ScAlGa6O12 [P1] by r²SCAN (remark: doubtful: the cell and its end members may not have kept one structure) => ΔE_mix vs. Cm ScGa3O6 and Cm AlGa3O6 5.613 meV/atom